Co₂InSnO₆ (R3) by r2SCAN+U -> total spin moment (SOC included) 3.00 μB per formula unit
RbKOsCl₆ (P312) by HSE06 -> theoretical minimum vertical gap between the valence and conduction bands 1.69 eV
ScPd₁₂Sn₃ (P4/mmm) by r2SCAN -> σ_abs/V for a small spherical nanoparticle in water at λ = 400–700 nm 13 μm²/μm³, σ_abs/V for a small spherical nanoparticle in water at λ = 700–1350 nm 3.1 μm²/μm³
Pt5Se4 (P21/c) by r2SCAN -> mean Bader effective charge Q_B of Pt 0.02 e, mean Bader effective charge Q_B of Se -0.03 e
Ta₂NiTe₇ (C2/m) by r2SCAN+rVV10 -> V_zz(Ni) -3.99 ×10²¹ V/m², nickel electric field gradient (EFG) asymmetry parameter 0.34, Ni quadrupolar coupling constant C_Q (absolute value) 15.6 MHz, highest-frequency Ni NQR line 7.97 MHz
Mg₈Pd₂Bi (C2/m) by r2SCAN -> theoretical E_gap 0.00 eV
RbBi(SeO₄)₂ (P3̄) by r2SCAN -> incompressibility 16 GPa
BaNbTeO₆ (P3̄1c) by r2SCAN -> formation energy -2.28 eV/atom